Ge-site N at the (111) ISF in Ge (germanium) (space group #227) (charge 0, carrier retained (heavily doped case), bulk site taken as zero) was studied in HSE06 on r2SCAN geometries (VASP) (remark: not checked against measurements; the cell has little or no gap), where its site energy ΔE in a hexagonal (ABA) stacking environment, 0.4 Å from the central plane of the planar defect equals -0.061 eV and its site energy ΔE in a hexagonal (ABA) stacking environment, 2.9 Å from the central plane of the planar defect equals 0.009 eV.
Substitutional O on the Si site at the (4,1) stacking fault on the (0001) plane in SiC (carborundum) (space group #186) (4H host, Zhdanov sequence running toward the Si-terminated surface, 0 charge state, energy zero at its bulk hexagonal site) was studied in r2SCAN (VASP) (remark: not checked against measurements), where its relative energy of the site with local cubic stacking 0.3 Å from the fault midplane on the cation-face side equals 0.007 eV, its segregation energy E_seg (negative if favorable) in locally cubic stacking, 2.2 Å from the fault center on the anion-face side equals 0.013 eV, its site energy at 2.8 Å from the fault center toward the cation face (hexagonal stacking) equals -0.011 eV, its segregation energy E_seg (negative if favorable) in locally cubic stacking, 4.7 Å from the fault center on the anion-face side equals 0.017 eV and its segregation energy E_seg (negative if favorable) in locally cubic stacking, 9.8 Å from the fault center on the anion-face side equals 0.034 eV.